Computed values

Task: estimate the DFT (r2SCAN) result for Sc₂TiMnSi₂ (P-4m2).
Answer: R(450 nm) 46 %, R(550 nm) 49 %, R(633 nm) 49 % and R(650 nm) 49 %

Task: estimate the hybrid DFT (HSE06) result for Rb₄P₂O₇ (P6₃/mmc).
Answer: calculated band gap Eg 5.35 eV

Task: estimate the DFT (r2SCAN) result for Sc₆Mg₅Al (Cmmm).
Answer: ħω_p (intraband, unscreened) 3.26 eV, smallest principal value of unscreened ħω_p 2.98 eV, lowest-energy plasmon 12.31 eV, Q_LSP (−ε′/ε″) at 633 nm 0.25, absorptance averaged over the solar spectrum in the opaque limit 42 % and daylight transmission at 10 nm thickness 27 %

Task: estimate the DFT (r2SCAN) result for BaLa₂GeN₄ (Cmcm).
Answer: average QTAIM charge of Ba 1.42 e, average QTAIM charge of La 1.87 e, average QTAIM charge of Ge 1.67 e and average QTAIM charge of N -1.71 e

Task: estimate the DFT (r2SCAN) result for Pt2SnSb (P-6m2).
Answer: avg. Bader vol. (Pt) 21.6 Å3, avg. Bader vol. (Sn) 18.4 Å3 and avg. Bader vol. (Sb) 20.6 Å3

Task: estimate the DFT (r2SCAN) result for Sc₂Au₄ZnIn (R-3m).
Answer: bulk modulus K 117 GPa

Q: What does DFT (r2SCAN) give for Pd8As2Se (C2/m)?
A: The Se 4p electron count per atom (filled states) is 4.3 and the normalized first moment of the occupied Se 4p projected density of states about EF is -5.08 eV.

Q: What does DFT (r2SCAN) give for Ag₆S₂F (C2/m)?
A: The formation energy per atom is -0.30 eV/atom.

Task: estimate the hybrid DFT (HSE06) result for spinel Y₂CdSe₄.
Answer: calculated minimum direct energy gap 1.48 eV, calculated band gap with SOC 1.33 eV and calculated SOC-corrected minimum direct gap 1.33 eV

Q: What does DFT (r2SCAN) give for Ca2PtGe3 (Cm)?
A: The dip position in the reflection spectrum is 660 nm and the reflectivity at the dip wavelength is 49 %.

Q: What does DFT (r2SCAN) give for CaSbF₆ (R-3)?
A: The largest sphere-integrated spin magnetisation is 0.18 μ_B.

Task: estimate the DFT (r2SCAN) result for HfZn₂ (P6₃/mmc).
Answer: dNN(Zn–Zn) 2.47 Å and shortest Hf–Zn bond length 2.82 Å

Q: What does DFT (r2SCAN) give for Mg₈IrIn₂ (Immm)?
A: The Ir 5d electron count per atom (filled states) is 8.8, the normalized first moment of the occupied Ir 5d projected density of states about EF is -2.27 eV, the In 5s electron count per atom (filled states) is 1.7, the normalized first moment of the occupied In 5s projected density of states about EF is -5.77 eV, the In 5p electron count per atom (filled states) is 3.8 and the normalized first moment of the occupied In 5p projected density of states about EF is -2.35 eV.

Q: What does DFT (r2SCAN) give for Ca₂PtSi₃ (Fmmm)?
A: The avg. Bader vol. (Ca) is 13.7 Å3, the avg. Bader vol. (Pt) is 30.7 Å3 and the avg. Bader vol. (Si) is 22.1 Å3.

Q: What does DFT (r2SCAN) give for L1₂-ordered Pd₃Ag (remark: metallic, and in good metals electrons carry most of the heat)?
A: The κe (Wiedemann–Franz, 300 K) is 130 W m-1 K-1, the K/μ is 3.24, the longitudinal sound velocity is 4.41 km/s, the transverse acoustic velocity is 2.06 km/s, the mean acoustic wave velocity is 2.32 km/s, the Debye characteristic temperature is 277 K and the lower limit of lattice thermal conductivity is 0.76 W m-1 K-1.

Q: What does DFT (r2SCAN) give for La₂Ni₄AuP₃ (P-4m2)?
A: The unscreened plasma frequency is 3.32 eV, the RMS Fermi velocity is 3.65 ×10⁵ m/s, the electrical resistivity times electron MFP is 18.0 ×10⁻¹⁶ Ω m², the min. plasma freq. is 1.83 eV, the maximum plasma frequency is 3.85 eV and the product of resistivity and electron mean free path along the most favourable axis is 13.7 ×10⁻¹⁶ Ω m².